1. CaRh₂P₂ (space group I4/mmm, tetragonal): DFT-r2SCAN electrical resistivity due to phonon scattering at 300 K along the least resistive direction 36.47 uOhm cm